Task: estimate the r²SCAN+rVV10 result for RbTlTeSe₄ (space group Cm, #8).
Answer: electron mass (at 19° from the normal to the bc plane) 0.17 m_e, electron mass (at 19° from c) 0.70 m_e and electron mass (along b) 0.83 m_e

Task: estimate the r2SCAN meta-GGA result for La₂Ni₄PdSb₃ (space group P4̄m2, #115).
Answer: volume 19.4 Å³/atom

Task: estimate the r²SCAN+rVV10 result for Y₃ZnTe₂ (space group Immm, #71).
Answer: elastic constant (C44) 25.1 GPa, elastic constant (C55) 62.4 GPa and elastic constant (C66) 19.0 GPa

Q: What does r²SCAN+rVV10 give for CsLiBeCl4 (space group P21/m)?
A: The mean electron mass is 0.42 m_e.

Task: estimate the r²SCAN+rVV10 result for AgSe₂Br (space group P2₁/c, #14).
Answer: mean Bader charge (Ag) 0.43 e, mean Bader charge (Se) 0.04 e and mean Bader charge (Br) -0.51 e

Q: What does r²SCAN+rVV10 give for Zr₃TaS₈ (space group R3̄m, #166)?
A: The mean Bader charge (Zr) is 2.13 e, the mean Bader charge (Ta) is 2.13 e and the mean Bader charge (S) is -1.07 e.

Q: What does r2SCAN meta-GGA give for ZnRhTeO₆ (space group P3̄1c, #163)?
A: The mean Bader charge (Zn) is 1.46 e, the mean Bader charge (Rh) is 1.63 e, the mean Bader charge (Te) is 3.34 e and the mean Bader charge (O) is -1.07 e.

Q: What does r²SCAN shifted to the HSE06 gap give for Cu₂GeSe₃ (space group Cmc2₁, #36)?
A: The refractive index at long wavelengths is 3.46, the electronic permittivity is 12.0, the refractive index at 589 nm is 3.22, the birefringence at long wavelengths is 0.182, the birefringence at 589 nm is 0.128 and the onset of direct absorption at 1 per μm is 0.79 eV.
Experiment gives Cu2GeSe3 (Imm2) an electronic permittivity of 12.6 (298 K, infrared reflectivity).

Task: estimate the r²SCAN+rVV10 result for Sr₂RhAs (space group Amm2, #38).
Answer: resistivity times mean free path along worst axis 119 ×10⁻¹⁶ Ω m²

Task: estimate the r²SCAN+rVV10 shifted to the HSE06 gap result for FrVS₂ (space group C2/c, #15).
Answer: refractive index at long wavelengths 2.25, electronic permittivity 5.06, refractive index at 589 nm 2.43, birefringence at long wavelengths 0.558, birefringence at 589 nm 0.705 and onset of direct absorption at 1 per μm 1.79 eV

Task: estimate the r2SCAN meta-GGA result for BaRhIrGa2 (space group P4/nmm).
Answer: colour CIELAB (L*) 79, colour CIELAB (a*) -1, colour CIELAB (b*) -2 and colour CIELAB (C*) 2

Task: estimate the r2SCAN meta-GGA result for MnFeB3 (space group Cmcm).
Answer: plasma frequency 2.63 eV, rms Fermi velocity 2.91 ×10⁵ m/s, resistivity times mean free path 21.8 ×10⁻¹⁶ Ω m², lowest plasma frequency 1.95 eV, highest plasma frequency 3.12 eV and resistivity times mean free path along best axis 16.2 ×10⁻¹⁶ Ω m²

Task: estimate the r²SCAN+rVV10 result for CsRbAuSb (space group P21/m).
Answer: energy above hull 0.0 meV/atom, cohesive energy 2.66 eV/atom, density 5.76 g/cm³ and formation energy with spin-orbit coupling -0.597 eV/atom

Q: What does r2SCAN meta-GGA give for CuGaAl₂ (space group Cmcm, #63)?
A: The calculated band gap is 0.00 eV.

Task: estimate the r2SCAN meta-GGA result for Co₂S₃ (space group Pbcn, #60).
Answer: mean Bader charge (Co) 0.78 e and mean Bader charge (S) -0.52 e

Task: estimate the r2SCAN meta-GGA result for MgCuBi (space group P6₃mc, #186).
Answer: absorption of a small sphere in water (400 to 700 nm) 9.1 μm²/μm³ and absorption of a small sphere in water (700 to 1350 nm) 2.3 μm²/μm³